DFT results

Calculations on RuAl2B2 (space group P4/mbm) with PBEsol yield a compression modulus of 219 GPa. Calculations on Zr2IrCo (space group R-3m) with PET-OMat-S (machine-learned potential) yield a compression modulus of 166 GPa. Calculations on Cr7Si (space group I4/mmm, tetragonal) with MACE-MPA-0 (machine-learned potential) yield a compression modulus of 212 GPa. Calculations on Zn7MgSe7Te (space group P3m1, trigonal) with PET-OMAD-S (machine-learned potential) yield a compression modulus of 57 GPa.